DFT results

Calculations on Cd3Hg2SeTe4 in R3m with SevenNet-0 (machine-learned potential) (remark: without LO-TO splitting) yield a highest optical phonon frequency at Γ of 146 cm-1.

Calculations on cubic Ni11Si5 in #221 with DFT (r2SCAN) yield a cell volume per atom of 10.6 Å3/atom.

Calculations on Pd7Sb in Fm-3m with PET-OMat-S (machine-learned potential) yield a cell volume per atom of 15.9 Å3/atom.

Calculations on BaSrCaFeO6 in I-4m2 with DFT (r2SCAN) yield a cell volume per atom of 13.5 Å3/atom.